| Crystal | Symmetry | Case | Functional | Substitution energy E_sub [eV] |
|---|---|---|---|---|
| ordered Ge0.6875Si0.3125 | P1 | C substituting for Ge (site 1 of 11), 1 in 44 | PBEsol | 1.9 |